Simulation summary

In4GaAs5 (space group R3m) by MACE-MPA-0 (machine-learned potential) => shear modulus (Hill average) 21.58 GPa, Young's modulus (Hill average) 56.96 GPa, elastic constant C11 87.51 GPa, elastic constant C12 37.89 GPa, elastic constant C13 31.66 GPa, elastic constant C33 96.90 GPa